When V_O near the a-La₂O₃/a-SiO₂ interface (a-La₂O₃ side, 0.5 Å from interface 1, local coordination 2 La + 1 Si, Fermi level at the valence band maximum of a-La₂O₃, O₂ molecule reference) is calculated with HISS (remark: one site in one model; not converged with the cell's size; not checked against measurements), the formation energy of the +1 charge state is 3.24 eV. We ran DFT-r2SCAN on N-vacancy defect near the interface between Al₂SiO₅ and GaN(0001) (3.5 Å into the GaN from interface 2, the N face, (000-1), of GaN against Al2SiO5, at a site bonded to 4 Ga, Fermi level at the VBM of GaN, against N2 molecules) (remark: one site in one model; not converged with the cell's size; an unsure charge correction; not checked against measurements) and found that its formation energy of the +3 charge state is -0.09 eV and its formation energy of the +2 charge state is 0.90 eV. When a Ge vacancy near the interface of SiO2 on Si0.75Ge0.25(110) strained to Si (4.6 Å into the Si0.75Ge0.25 from interface 2, at a site bonded to 4 Si, Fermi level at the VBM of Si0.75Ge0.25, against Ge) is calculated with HISS (remark: one site in one model; not checked against measurements), the formation energy of the -2 charge state is 5.34 eV. We ran HISS on Ga on Si's site near the interface of Si3N4 on the polar faces of Al0.25Ga0.75N (4.0 Å into the amorphous Si3N4 from interface 1, the metal face, (0001), of Al0.25Ga0.75N against Si3N4, at a site bonded to 4 N, Fermi level at the VBM of Al0.25Ga0.75N, against α-Ga and Si) (remark: one site in one model; a hybrid's energy for a metal is a doubtful reference; not checked against measurements) and found that its formation energy of the 0 charge state is 4.26 eV and its formation energy of the -1 charge state is 5.51 eV. When extra O atom at an interstitial site near the amorphous Hf₀.₅Zr₀.₅O₂/amorphous SiO₂ interface (1.2 Å into a-Hf₀.₅Zr₀.₅O₂ from interface 1, 3 Zr neighbours at q = +1, 3 Zr neighbours at q = -2, E_F = E_VBM(a-Hf₀.₅Zr₀.₅O₂), vs. O₂ molecules) is calculated with HISS (remark: one site in one model; includes a wider rearrangement of the stack; the defect moves or rebonds away from this site; not converged with the cell's size; not checked against measurements), the formation energy of the +1 charge state is 0.70 eV and the formation energy of the 0 charge state is 1.26 eV. When the C interstitial near the SiO₂/4H-SiC(11̄00) interface (0.6 Å into the amorphous SiO2 from interface 2, bonded to 1 O + 1 Si at charge +2, bonded to 3 Si at charge -2, Fermi level at the VBM of 4H-SiC, against graphite) is calculated with DFT-r2SCAN (remark: one site in one model; includes a wider rearrangement of the stack; its rebonding leaves an atom further out short of a bond; the defect moves or rebonds away from this site; not checked against measurements), the formation energy of the -2 charge state is 9.87 eV. We ran rev-vdW-DF2 on CCHCHCCCHCHC_ads on iridium (100) (remark: this method missed its lab check) and found that its energy of formation from CH₄(g) and H₂(g) is 7.11 eV. We ran DFT-HSE06 on Hf_In defect near the interface between amorphous HfO₂ and the amorphous In₂O₃ beneath it (1.2 Å into the amorphous In2O3 from interface 1, at a site bonded to 5 O, Fermi level at the VBM of amorphous In2O3, against hcp Hf and tetragonal In) (remark: one site in one model; a hybrid's energy for a metal is a doubtful reference; not checked against measurements) and found that its formation energy of the +1 charge state is -7.88 eV. We ran DFT-r2SCAN on extra O atom at an interstitial site near the amorphous Al₂O₃/amorphous In₃GaZn₂O₈ interface (0.3 Å into the amorphous Al2O3 from interface 1, bonded to 3 Al at charge 0, bonded to 3 Al + 1 In at charge -2, Fermi level at the VBM of amorphous In3GaZn2O8, against O2 molecules) (remark: one site in one model; the defect moves or rebonds away from this site; its depth differs with its charge; not checked against measurements) and found that its formation energy of the -1 charge state is 2.13 eV. When CHCHC on Ru(0001) with 9.8 preadsorbed O atoms per nm² (slab cell with a surface area of 1.02 nm²) is calculated with rev-vdW-DF2 (remark: this method missed its lab check on clean surfaces), the energy of formation from CH₄(g) and H₂(g) is 3.84 eV and the adsorption energy penalty vs. the clean surface (positive = weaker binding) is 1.28 eV. We ran HISS on a Ga vacancy near the interface of pseudomorphic Al0.5Ga0.5N on GaN(0001) (3.6 Å into the GaN from interface 1, the Ga face, (0001), of GaN against Al0.5Ga0.5N, at a site bonded to 4 N, Fermi level at the VBM of GaN, against α-Ga) (remark: one site in one model; a broken-symmetry spin state; a hybrid's energy for a metal is a doubtful reference; not checked against measurements) and found that its formation energy of the +1 charge state is 6.69 eV. When Zn_Si defect near the interface between amorphous SiO₂ and the amorphous InGaZnO₄ beneath it (2.3 Å into the amorphous SiO2 from interface 1, at a site bonded to 4 O, Fermi level at the VBM of amorphous InGaZnO4, against hcp Zn and Si) is calculated with HISS (remark: one site in one model; a hybrid's energy for a metal is a doubtful reference; not checked against measurements), the formation energy of the -1 charge state is 11.17 eV and the formation energy of the -2 charge state is 14.60 eV.